Simulation summary

Sn3Ge3P8 (P-6) / DFT-r2SCAN / E_f: 0.10 eV per atom
iron monoboride(110) slab (I4_1/amd, no. 141), 5.1 Å thick film / DFT-r2SCAN (remark: doubtful) / work function φ: 5.14 eV [experimental value: FeB (Pnma): work function 3.6 eV]
GeSi2N4 (P2_1/m, no. 11) / MS2 (remark: doubtful: it includes the strain energy of another functional's geometry) / E_f: -0.80 eV per atom
AgSrSF(100) slab (P4/nmm, no. 129), 6.1 Å thick film / DFT-r2SCAN / calculated electronic band gap: 0.95 eV
scandium gallium oxide (ScGa3O6) (R3, no. 146), neutral Ga antisite on the Sc site (Ga_Sc), pure-element reservoirs, 40-atom supercell / DFT-PBE / formation energy E_f: 4.15 eV
indium gallium aluminum nitride (InGaAl2N4) (P3m1, no. 156) / MACE-MPA-0 (machine-learned potential) / atomic volume: 12.1 Å3/atom
BiSbS3 (C2), neutral Sb-on-Bi antisite, 30-atom cell / HSE06+D3(BJ) / calculated max. energy gap near EF: 1.535 eV / calculated energy separation between the highest filled and lowest empty states: 1.535 eV
niobium nickel silicide (NbNiSi) (P4_2/mmc, no. 131), (101) facet, 9.9 Å thick film / AM05 (remark: doubtful: it includes the strain energy of another functional's geometry) / surface formation energy: 1.82 J m⁻²
magnesium cadmium zinc oxide (MgCd2Zn3O6) (C222, no. 21), neutral Cd antisite on the Zn site (Cd_Zn) (site 2 of 2), 24 atoms per supercell / HSEsol / calculated max. energy gap near EF: 1.871 eV / calculated energy separation between the highest filled and lowest empty states: 1.871 eV
InAlN2, (010) film, about 12 Å thick (on the ordered crystal's own axes), with Sc for the outermost In / DFT-PBEsol / calculated electronic band gap: 1.29 eV
tetragonal silver gallium sulfide, neutral Ga vacancy (V_Ga), pure-element reservoirs, 32-atom supercell / DFT-PBE / formation energy E_f: 4.26 eV
rubidium palladium selenide (Rb2Pd3Se4) (Fddd, no. 70), (010) facet, 8.5 Å thick film / DFT-r2SCAN / mean NN distance: 2.660 Å / extent of the slab's atomic coordinates along the surface normal: 6.983 Å / minimum interatomic distance: 2.372 Å